{"compound": "bare Ru(0001)", "system": "inhibitor layer of p-toluidine (bound by toluidine → C7H8N* + ½ H2), 1.57 nm² cell", "method": "optB88-vdW//r²SCAN+rVV10", "remark": "r2SCAN+rVV10 missed its lab check on layers' densities and losses", "areal density at saturation (limit: no sites left, or further molecules bound more than 2.0 eV less strongly than the first) [molecules per nm²]": 1.9}
{"compound": "amorphous Al2O3 with 7.2 OH per nm²", "system": "inhibitor layer of N,N-dimethylaniline (bound by PhNMe2 → PhNMe2*), 1.11 nm² cell", "method": "optB88-vdW//r²SCAN+rVV10", "remark": "r2SCAN+rVV10 missed its lab check on layers' densities and losses; another form might fill its gaps; one patch of a glass that a learned potential made; the slab has a lower form; this layer may not form", "areal density at saturation (limit: no sites left, or further molecules bound more than 0.5 eV less strongly than the first) [molecules per nm²]": 0.9}
{"compound": "OH-terminated amorphous HfO2 (6.7 OH nm⁻²)", "system": "inhibitor layer of butanethiol (bound by BuSH + OH* → C4H9S* + H2O), cell footprint 1.19 nm²", "method": "r²SCAN+rVV10", "remark": "this method missed its lab check on layers' densities and losses; one patch of a glass that a learned potential made", "areal density at saturation (limit: no sites left, or further molecules bound more than 0.6 eV less strongly than the first) [molecules per nm²]": 3.3}
{"compound": "amorphous SiO2 with 4.1 OH per nm²", "system": "inhibitor layer of pyridine (bound by pyridine → pyridine*), 1.45 nm² cell", "method": "r²SCAN+rVV10", "remark": "this method missed its lab check on layers' densities and losses; one more molecule would fit; one patch of a glass that a learned potential made; the slab has a lower form; this layer may not form", "areal density at saturation (limit: no sites left, or further molecules bound more than 0.5 eV less strongly than the first) [molecules per nm²]": 2.1}
{"compound": "bare TiN(100)", "system": "inhibitor layer of butanethiol (bound by BuSH → C4H9S* + ½ H2), 1.78 nm² cell", "method": "rev-vdW-DF2//r²SCAN+rVV10", "remark": "r2SCAN+rVV10 missed its lab check on layers' densities and losses; its electronic state is in doubt", "areal density at saturation (limit: no sites left, or further molecules bound more than 0.7 eV less strongly than the first) [molecules per nm²]": 5.6}
{"compound": "clean (110) surface of molybdenum", "system": "inhibitor layer of trimethylamine (bound by NMe3 → C3H8N* + ½ H2), cell footprint 1.54 nm²", "method": "RPBE//r²SCAN+rVV10", "remark": "r2SCAN+rVV10 missed its lab check on layers' densities and losses; its electronic state is in doubt", "areal density at saturation (limit: no sites left, or further molecules bound more than 1.1 eV less strongly than the first) [molecules per nm²]": 3.3}